Computed values

Within HSE06, a Ge dangling bond (back-bonds to two Ge and one Si) near the interface of SiO2 on strain-relaxed Si0.25Ge0.75(001) (0.5 Å into the Si0.25Ge0.75 from interface 2, total charge +1, reaction: Ge-H + H in a bond of the channel → bare Ge + H2) (remark: one path at one site in one model; the reactants have a lower arrangement; this method missed its lab check) is found to have an E(initial) − E(neutral DB) − E(H2, gas) − E(hole at Si0.25Ge0.75 VBM) of 0.18 eV.